a parallel GaS bilayer at 50% of the interlayer displacement from AbbA BccB to AbbA CaaC stacking (at -4% biaxial strain, sites lettered from the bottom, anions in capitals) was studied in DFT (LDA) (remark: not checked against measurements), where its energy relative to AbbA BccB stacking equals 10.15 meV per unit cell and its interlayer spacing between the facing atomic planes equals 3.200 Å.